Simulation summary

We ran r²SCAN+rVV10 on BaSrCuScO3Te in P4/nmm and found that its net moment is 0.00 μB/atom.
When LiGeTaWO8 in P-421m is calculated with r2SCAN, the net moment is 0.00 μB/atom.
We ran r2SCAN on RaLaY4O8 in Pmn21 and found that its net moment is 0.00 μB/atom.
When cesium hafnium tantalum boride (CsHf3Ta2B12) in Pbcm is calculated with r2SCAN, the net moment is 0.00 μB/atom.
When thiogallate-type CdAl2S4 is calculated with r²SCAN+rVV10, the net moment is 0.00 μB/atom.
We ran r2SCAN on strontium lanthanum chromium oxide (SrLa3Cr4O12) in Cm and found that its net moment is 0.00 μB/atom.
We ran r²SCAN+rVV10 on Be2SiC2 in P-4m2 and found that its net moment is 0.00 μB/atom.
We ran r2SCAN on the Y-Cu compound Y4Cu33 in P-3m1 and found that its net moment is 0.00 μB/atom.
We ran r²SCAN+rVV10 on TcAs23Te24Se23Br in P1 and found that its net moment is 0.04 μB/atom.
When ordered Sn0.5Si0.5F3 in C2/c is calculated with r²SCAN+rVV10, the net moment is 0.00 μB/atom.
When AlB31N32 in P-43m is calculated with HSE06, the net moment is 0.00 μB/atom.
When Li4Sr2BiSbI2 in R3m is calculated with HSE06+D3, the net moment is 0.00 μB/atom.
We ran r2SCAN on Ti4N5H in I4 and found that its net moment is 0.00 μB/atom.
When CsY16Ni14Bi14Te4 in Pm is calculated with r²SCAN+rVV10, the net moment is 0.00 μB/atom.
When sodium lithium aluminum sulfide (NaLi2AlS3) in Pnma is calculated with HSE06+D3, the net moment is 0.00 μB/atom.
We ran r2SCAN on Ba12Lu22AgScO48 in Pm and found that its net moment is 0.00 μB/atom.